Calculated properties

rev-vdW-DF2 gives an ordered monolayer of the carboxylic acid C11H5F17O2 (R-COOH → RCOO* + ½ H2, R = 1H,1H,2H,2H-perfluorodecyl) on unmodified silver (111) (Γ = 2.78 molecules nm⁻², 1/cell) (remark: this kind of calculation missed its lab check) an adlayer thickness from the outermost atom of the uncoated surface to that of the adsorbates, disregarding hydrogen of 12.7 Å. binary-encounter-Bethe (BEB) theory on G0W0 levels//ωB97X-D3(BJ) predicts that gaseous Te(NMe2)(OH) (name: (dimethylamido)(hydroxo)tellurium) (remark: not checked against measurements) has an electron-impact total ionization cross section (TICS) at 10 eV of 0.715 Å², an electron-impact total ionization cross section (TICS) at 12 eV of 1.64 Å², an electron-impact total ionization cross section (TICS) at 15 eV of 3.37 Å², an electron-impact total ionization cross section (TICS) at 20 eV of 6.76 Å², an electron-impact total ionization cross section (TICS) at 30 eV of 11.5 Å² and an electron-impact total ionization cross section (TICS) at 50 eV of 15.2 Å².